Computed values

LDA on rescaled PBEsol geometries gives a kink in the [010]-directed step bounding the (100) terrace of titanium nitride (TiN) (space group Fm3̄m, #225) (ideal (1×1) termination, via the high-index (13 1̄ 3) face with a kink every 6.3 Å and 9.1-Å-wide terraces, averaged over its two kinds of kink) (remark: the same calculation in r2SCAN+rVV10 missed its lab check) a kink creation energy of 614 meV. r2SCAN+rVV10 on rescaled PBEsol geometries predicts that a kink in the [001]-directed step bounding the (110) terrace of tantalum (Ta) (space group Im3̄m, #229) (from the unreconstructed (14 7 1̄) vicinal surface, kink spacing 11.5 Å, terrace width 7.0 Å) (remark: this method missed its lab check) has a kink creation energy of 307 meV, an estimated mean separation of thermally excited kinks (25 °C, independent-kink approximation) of 26000 nm, an estimated mean separation of thermally excited kinks (200 °C, independent-kink approximation) of 310 nm and an estimated mean separation of thermally excited kinks (400 °C, independent-kink approximation) of 33 nm.